{"compound": "Y2AuSn", "space_group": "Amm2, #38", "method": "GGA-PBEsol", "magnetic moment per atom [μ_B/atom]": 0.00}